Simulation summary

Compound, Space group, Case, Method, Remark, Result
reaction Hf(cyclo[C(CH2)CHCHCHCH])* → Hf* + cyclo[C(CH2)CHCHCHCH]* on Hf/N-terminated HfN(100), -, -, RPBE//rev-vdW-DF2, DFT didn't follow the whole path, activation barrier from the adsorbed reactant 2.13 eV
Si monomer on Rh(110), -, -, PBEsol, -, distance to the nearest Rh atom (at the easiest hop's saddle) 2.23 Å; height above the clean surface's outermost atom (at the easiest hop's saddle) 0.88 Å; Bader charge (at the easiest hop's saddle) 0.93 e; magnitude of its Hirshfeld spin moment (at the easiest hop's saddle) 0.00 μB
adlayer of dmap on Al/Cu-terminated η2-CuAl(001) (axes b < c < a), -, "1.23 nm² cell, dmap: 1-dimethylamino-2-propoxide", r2SCAN+rVV10//rev-vdW-DF2, not checked against measurements, "mean formation energy per adsorbate (0.8 per nm², against CH4(g), H2O(g), NH3(g) and H2(g)) 2.66 eV; mean formation energy per adsorbate (1.6 per nm², against CH4(g), H2O(g), NH3(g) and H2(g)) 2.65 eV; mean formation energy per adsorbate (2.4 per nm², against CH4(g), H2O(g), NH3(g) and H2(g)) 2.74 eV; mean formation energy per adsorbate (3.2 per nm², against CH4(g), H2O(g), NH3(g) and H2(g)) 3.19 eV"
As vacancy in the interfacial region of pseudomorphic In0.5Al0.5As on In0.5Ga0.5As(001), -, "In0.5Al0.5As side of interface 1, d = 2.2 Å, NN = 2 Al + 2 In", HSE06, one site in one model; one charge is only metastable; the defect moves or rebonds away from this site; includes a wider rearrangement of the stack; not converged with the cell's size; this method missed its lab check, transition level above valence band of In0.5Ga0.5As (-2/-3) 1.09 eV; transition level below conduction band of In0.5Ga0.5As (-2/-3) -0.58 eV; transition level above valence band of In0.5Al0.5As (-2/-3) 1.31 eV; transition level below conduction band of In0.5Al0.5As (-2/-3) 0.02 eV
grain-boundary diffusion of Pd along the (10-11)[1-210] symmetric tilt boundary of hcp Ru, -, -, PBEsol, the same calculation in r2SCAN missed its lab check, energy of the substitutional Pd above the most stable state of Pd there 0.00 eV; energy of the pair of substitutional Pd and a vacancy on Ru sites above the most stable state of Pd there 1.84 eV
"amorphous Si2N2O terminated with 1.7 NH2, 3.4 OH and 3.4 NH groups per nm²", -, "etch step (*N)(*O)2SiF + HF(g) → (*N)(*O)SiF2 + *OH (HF breaking the Si-O back bond, with a neighbouring group of the surface as the proton's relay), Si with F at 1.59 Å, O at 1.62 and 1.62 Å and N at 1.70 Å in the initial state, 1.62 Å bond ruptured, 1.18 nm² per cell", transition-state theory on r2SCAN+rVV10, "this method missed its lab check on barriers; its edge-sharing tetrahedra may be unusually reactive; one patch of a glass that a learned potential made; one site of one small amorphous model; the saddle may be that of another motion; the surface is metastable, as it has a lower form", "log10 of the rate of crossing the barrier in s⁻¹ (from the gas at 1 Torr, per free site, 250 °C) -8.0; log10 of the rate of crossing the barrier in s⁻¹ (from the gas at 1 Torr, per free site, 600 °C) -3.6; log10 of the rate constant of crossing the barrier in s⁻¹ (from the adsorbed state, 25 °C) -19.4; log10 of the rate constant of crossing the barrier in s⁻¹ (from the adsorbed state, 250 °C) -5.5; log10 of the rate constant of crossing the barrier in s⁻¹ (from the adsorbed state, 600 °C) 1.9"
HfZrO4, Pc, "Al on Zr's site next to Y on Hf's site, polar orthorhombic phase, Hf and Zr in alternate (001) planes, charge -1, spin 1/2, about C1 symmetry, nucleus: O with 2 Zr at 2.02 to 2.26 Å and 1 Hf at 2.14 Å, 2.59 Å from the atom with the most spin", HSE06, this charge is never the stable one, isotropic ¹⁷O hyperfine coupling a -14.5 MHz; axial ¹⁷O hyperfine coupling b (A∥ = a + 2b) -12.6 MHz; quadrupole coupling eQVzz/h of ¹⁷O 1.70 MHz; field-gradient asymmetry η 0.53; net spin on the atom (in its Voronoi cell) 0.071 electrons; net s spin on the atom (in its PAW sphere) 0.002 electrons
zero-bias MIM junction of FE ZrO2(111) (Pca2_1) with Ru(0001) on both sides, -, "6 cation planes thick, hcp Ru strained to fit the film, abrupt single-domain model, polarization counted from cubic fluorite, with 1 O added for each outermost cation at its top interface, polarized toward the top interface", TASK on r2SCAN+rVV10 geometries, not checked against measurements, out-of-plane electric field in the film (negative if it opposes the polarization) 4.2 MV/cm